Simulation summary

Task: estimate the r2SCAN result for S at the Σ7 (321)[-111] symmetric tilt grain boundary in fcc Ir (substituting for Ir, 3.62 solute atoms per nm²) (remark: the solute changed the boundary's structure).
Answer: smallest distance between an sulfur atom and any iridium atom 2.32 Å, Bader partial charge on the S solute -0.26 e and segregation-induced normal expansion of the grain boundary, relative to the undecorated boundary 0.03 Å